Calculated properties

HSE predicts that a (11-20)-oriented slab of Cs2KI3 (t_film ≈ 10 Å, surface ∥ parent {110}_cubic) has an E_vac − E_VBM of 5.9 eV.
HSE gives a (010)-oriented surface of HgZn4S3Te2 (Cm) (4.1 Å thick film) an E_vac − E_VBM of 6.2 eV.
HSE predicts that a (11-20)-oriented surface of CdZn3Te4 (R3m) (10.9 Å thick film) has an E_vac − E_VBM of 5.7 eV.
HSE gives a (001)-oriented surface of BaH4O2Br2 (C2/c) (7.6 Å thick film) an E_vac − E_VBM of 7.2 eV.
HSE12s gives a (110)-oriented surface of Sr2AgBi (Fm-3m) (11.2 Å thick film) an E_vac − E_VBM of 3.0 eV.
rev-vdW-DF2 gives the (001) surface of Li2O (P42/mnm) (9.2 Å film) an E_vac − E_VBM of 5.1 eV.
HISS+SOC gives a (100)-oriented surface of Pb2SeTe (I4_1/amd) (12.6 Å thick film) an E_vac − E_VBM of 4.9 eV.
LDA predicts that a (010)-oriented surface of MgCd4SeTe4 (Cm) (6.8 Å thick film) has an E_vac − E_VBM of 5.6 eV.
BEEF-vdW gives a (110)-oriented surface of Ba2Pt3 (Cmce) (4.9 Å thick film) an E_vac − E_VBM of 3.3 eV.
HSE gives a (001)-oriented surface of thallium(I) triiodide (Pnma) (14.4 Å thick film) an E_vac − E_VBM of 6.8 eV.
r2SCAN+SOC gives a (110)-oriented surface of Sc2CrF8 (C2/m) (5.1 Å thick film) an E_vac − E_VBM of 6.0 eV.
r²SCAN gives a (010)-oriented surface of IrIn2BiO8 (Cmmm) (10.4 Å thick film) (remark: not the ground state) an E_vac − E_VBM of 6.4 eV.